## wurtzite GaN (P63mc), Cd on Ga's site next to Mn on Ga's site, charge 0, spin 3/2, about Cs symmetry, nucleus: N with 1 Mn at 1.79 Å, 2 Ga at 1.96 Å and 1 Cd at 2.26 Å, 1.79 Å from the atom with the most spin
PBEsol on HSE06 geometries results
isotropic hyperfine parameter A_iso of ¹⁴N: -2.61 MHz
nitrogen-14 anisotropic hyperfine parameter (A∥ − a)/2: -1.13 MHz
C_Q(¹⁴N): 0.72 MHz
N↑ − N↓ in the atom's Voronoi cell: -0.005 electrons